Simulation summary

wurtzite GaN (space group P63mc), Mn on Ga's site next to interstitial N, charge 0, spin 5/2, about C1 symmetry, nucleus: Ga with 4 N at 1.91 to 1.98 Å, 3.36 Å from the atom with the most spin
functional: DD-PBE0 on HSE06 geometries
remark: a state with opposed spins is lower; not HSE06's ground state; the isotropic part lacks core polarization
isotropic hyperfine parameter a(⁶⁹Ga): 30.9 MHz
⁶⁹Ga anisotropic hyperfine parameter b (A∥ = a + 2b): 4.25 MHz

Si3Ge (P-4m2) with N on 0.521% of the Si sites (1.9×10²⁰ cm⁻³), ordered alloy, periodic array of neutral dopants, site beside 4 Si, at the undoped r2SCAN lattice, site symmetry m, no spin-orbit coupling
functional: TASK on r2SCAN geometries
remark: not checked against measurements
magnetic moment per dopant atom: 1 μB
local magnetic moment of N: 0.05 μB
mag. moment on the atoms bonded to N: 0.28 μB

amorphous gallium-zinc oxide (2:1 Ga:Zn), O atom (bonded to 1 Ga and 3 Zn at 1.89 to 2.06 Å), defect-free, melt-quenched sample 3
functional: r2SCAN with semicore states
remark: such values missed their lab check; a learned potential made the glass
¹⁷O quadrupolar coupling constant C_Q: -1.58 MHz

amorphous oxide with a metal composition of In:Ga:Zn = 1:1:4, Zn atom (neighbours O at 1.93, 1.93 and 2.08 Å; nearest metal Zn at 2.64 Å; 1.68 Å from the defect) with the most spin in its sphere at an O vacancy with one H 2.3 Å away (charge 0; as H on metal; the missing O was bonded to 1 In and 3 Zn; the metals nearest to the vacant site are Zn at 1.7 Å, Zn at 1.8 Å, Zn at 1.8 Å, In at 2.3 Å and Ga at 3.6 Å)
functional: r2SCAN
remark: not checked against measurements; a learned potential made the glass; it may ionize in a larger cell; the isotropic part lacks core polarization; this form is never the stable one in HSE06
⁶⁷Zn isotropic hyperfine parameter A_iso: 210 MHz
zinc-67 principal hyperfine parameter A of smallest magnitude: 196 MHz
intermediate-magnitude ⁶⁷Zn A-tensor principal component: 203 MHz
principal value of A(⁶⁷Zn) with the largest magnitude: 232 MHz